Compound	Case	Functional	Remark	l = 0 component of the spin population in the atom's PAW augmentation sphere [electrons]
a-InGaZnO4 cooled at a rate of 3 × 10¹² K/s	H atom (neighbours In at 1.81 Å (which has 5 O), Zn at 1.81 Å (4 O); nearest O at 2.63 and 2.86 Å) at an O vacancy holding one H (charge 0; as H on metal; the missing O was bonded to 1 In, 1 Ga and 1 Zn; nearest metals Zn at 1.7 Å, In at 2.0 Å, Ga at 2.4 Å, Ga at 3.4 Å and Ga at 3.6 Å)	HSE06 on r2SCAN geometries	a learned potential made the glass; this form is never the stable one in HSE06	0.001